{"formula": "aluminum nitride", "case": "Li_Al-Li_Al associate, charge -1, spin 1/2, about C1 symmetry, nucleus: N with 1 N at 1.40 Å, 2 Al at 1.93 to 1.94 Å and 1 Li at 2.03 Å, 1.4 Å from the atom with the most spin", "xc": "r²SCAN on HSE06 geometries", "remark": "the ground state is unsure; the sign means little, as η is near 1", "¹⁴N nuclear quadrupole coupling constant [MHz]": -4.23}